With ωB97M-V//r²SCAN+rVV10, we obtain for SiMe3(NMe2) adsorbed on dried amorphous SiO2, with strained, exposed Si and 1.4 free OH per nm² (coverage 0.69 per nm², intact) (remark: the same calculation in r2SCAN+rVV10 missed its lab check; one small patch, and a learned potential made the glass; the surface is metastable, as it has a lower form) an electronic adsorption energy ΔE_ads, exothermic negative of -1.93 eV.